Simulation summary

bare (101̄0)-oriented β-Si₃N₄ surface, surface N atom (bonded to 3 Si; 2.1 Å below the adsorbate-free surface's top heavy atom) beside intact adsorbed acetic acid, at a coverage of 0.76/nm² by r2SCAN on r2SCAN+rVV10 geometries (remark: at best metastable, as a reacted form is lower; a bond of the surface opens) -> Bader charge on N in the ground state -2.32 e, Bader charge on N in the core-hole state, including the charge of the hole -1.73 e